Calculated properties

Calculations on CrInSe2 [R3m] with r2SCAN yield a unscreened plasma energy of free electrons of 1.76 eV, a least unscreened plasma energy over polarisations of 1.70 eV, a lowest plasmon of 16.85 eV, an interband onset of 0.49 eV, a sunlight absorbed by an opaque piece of 59 % and a daylight through a 10 nm film of 30 %.
Calculations on CrCoCs2S4 [Fddd] with r²SCAN+rVV10 yield a volume of 28.3 Å³ per atom.
With r2SCAN, we obtain for Nb3Ti3Sb2 [Pmm2] a calculated band gap of 0.00 eV.
With r²SCAN+U, we obtain for CuAgF3 [Pbam] a largest spin moment within a sphere of 0.79 μB and a best other order less best altermagnet of -25 meV per magnetic atom.
Calculations on HfPtNiO6 [P42nm] with HSE06 yield a calculated band gap of 0.70 eV.
Calculations on MnMo2V3 [Cmmm] with r2SCAN yield a resistivity times mean free path along worst axis of 24.5 ×10⁻¹⁶ Ω m².
Calculations on PtPd6Ca2SrB2 [R-3m] with r2SCAN yield a mean Bader basin volume (Sr) of 16.3 Å³, a mean Bader basin volume (Ca) of 14.2 Å³, a mean Bader basin volume (Pd) of 19.4 Å³, a mean Bader basin volume (Pt) of 26.3 Å³ and a mean Bader basin volume (B) of 7.5 Å³.
Calculations on HfNbSn [P4/nmm] with r2SCAN yield a permittivity at 633 nm (ε1) of 2.7 and a permittivity at 633 nm (ε2) of 18.